Calculated properties

SnS monolayer in contact with HfN(100) by r2SCAN+rVV10 with HSE06 band edges (remark: the sheet didn't stay whole; this method failed a lab check: a barrier's change between two contacts, against spectra) → Schottky barrier to the conduction band 0.783 eV, Schottky barrier to the valence band 1.355 eV
HfO₂/crystalline Mo₃Nb interface, with 4.5 O/nm² at the interface by DFT (r2SCAN) (remark: a learned potential made the glass) → vacuum work function of the electrode cleaved from the insulator 4.854 eV, unrelaxed work of separation 3.238 J m-2
Ca(001)–TiAl-ended Ti₃AlC(001) (antiperovskite type) interface by r2SCAN+rVV10 → interfacial work of separation 1.40 J m-2, Wad (capped at 2γ_metal) 1.10 J m-2, equilibrium contact angle 0 deg, metal–substrate distance 2.64 Å
MoS₂ monolayer covered by P-3m1 Mg(OH)₂(0001) by r2SCAN+rVV10 (remark: an idealized interface; this method failed its lab check) → frozen-ion inverse interfacial capacitance 7.5 m²/F, clamped-ion EOT penalty 2.6 Å
I4₁/amd ZrSiO₄(110) covered by Pm-3m BaNbO₃(100) by r2SCAN+rVV10 → shortest interfacial contact distance 2.10 Å, interfacial dipole -1.54 eV
PbTiO₃/Sr₀.₅Pb₀.₅HfO₃ heterojunction on a (001) KTaO₃ substrate by a dielectric-dependent hybrid + spin-orbit coupling (remark: this method failed a lab check: barrier for electrons) → conduction band offset of Sr₀.₅Pb₀.₅HfO₃ with respect to PbTiO₃ 1.126 eV
Fm-3m HfO₂(110) covered by P-4m2 AlInP₂(100) [zincblende (110)] by r2SCAN+rVV10 → interfacial work of separation 1.36 J m-2, shortest interfacial contact distance 1.71 Å, interfacial dipole 2.51 eV
P-4m2 AlGaAs₂(100) [zincblende (110)] covered by C2/m MgMoO₄(110) by r2SCAN+rVV10 → interfacial work of separation 0.62 J m-2, shortest interfacial contact distance 1.81 Å, interfacial dipole -1.64 eV
P6₃/mmc Zr₂N₂S(0001) covered by P6₃/mmc V₂AlC(0001) by r2SCAN+rVV10 → shortest interfacial contact distance 1.94 Å, interfacial dipole 1.03 eV
Pm-3m MgPd(110) on a P-4m2 Si₃Ge(112) [diamond structure (110)] substrate by r2SCAN+rVV10 with HSE06 band edges (remark: this method failed a lab check: a barrier's change between two metals on one substrate) → Schottky barrier to the conduction band 0.49 eV, Schottky barrier to the valence band 0.34 eV
Pm-3m Ti3InN(111) on Cmce Bi2TeO6(110) by r2SCAN+rVV10 (remark: this method failed a lab check: work of separation) → interfacial work of separation 4.19 J m-2
La on ZnO(000-1) by r2SCAN with HSE06 band edges (remark: this method failed its lab check) → Schottky barrier to the conduction band -0.58 eV, Schottky barrier to the valence band 3.08 eV
P-4m2 InGaAs₂(100) [zincblende (110)] on a Pnnm CaCl₂(110) substrate by r2SCAN+rVV10 with HSE06 band edges → valence band offset of InGaAs₂ with respect to CaCl₂ 3.41 eV, conduction band offset of InGaAs₂ with respect to CaCl₂ -3.08 eV
F-43m YPtSb(110) covered by P-3m1 PtSe₂(0001) by r2SCAN+rVV10 → shortest interfacial contact distance 2.54 Å, interfacial dipole 1.18 eV
amorphous Tm1O1.29N0.14 on Ge by DFT (r2SCAN) (remark: a learned potential made the glass; this method failed its lab check) → density of the insulating layer 9.096 g/cm³, optical permittivity of the dielectric 4.066
Cu(001)–CoO-ended PtCoO₂(01−11) (delafossite type) interface by r2SCAN+rVV10 → metal–substrate distance 1.40 Å
Im-3m Nb(110) on an Im-3 IrP₃(110) substrate by r2SCAN+rVV10 with HSE06 band edges (remark: this method failed a lab check: a barrier's change between two metals on one substrate) → Schottky barrier to the conduction band 1.02 eV, Schottky barrier to the valence band -0.32 eV
I4/m Nb4N5(001) on C2/m HgCdO2(11-1) by r2SCAN+rVV10 with HSE06 band edges (remark: this method failed a lab check: a barrier's change between two metals on one substrate) → Schottky barrier to the conduction band -0.29 eV, Schottky barrier to the valence band 2.14 eV
Pnma GeS(001) covered by F-43m InSb(110) by r2SCAN+rVV10 → interfacial work of separation 0.29 J m-2, shortest interfacial contact distance 2.68 Å, interfacial dipole -0.01 eV
Pnma GeS(100) covered by Fm-3m CoSi₂(111) by r2SCAN+rVV10 → shortest interfacial contact distance 2.38 Å, interfacial dipole 0.70 eV
Pb contact to c-BN(110) by DFT (r2SCAN) → interface energy per unit area 3.27 J m-2
Fd-3m Si(110) on Ia-3 AgSbF6(110) by r2SCAN+rVV10 → interfacial work of separation 1.29 J m-2, shortest interfacial contact distance 1.64 Å, interfacial dipole -1.52 eV
F-43m CdSe(110) covered by Pnma LaYO₃(001) by r2SCAN+rVV10 → interfacial work of separation 1.13 J m-2, shortest interfacial contact distance 2.15 Å, interfacial dipole -1.29 eV
Ta(110)–TaN(10−10) (tungsten carbide structure) interface by r2SCAN+rVV10 (remark: this method failed its lab check) → interfacial work of separation 4.08 J m-2, Wad (capped at 2γ_metal) 4.08 J m-2, equilibrium contact angle 65 deg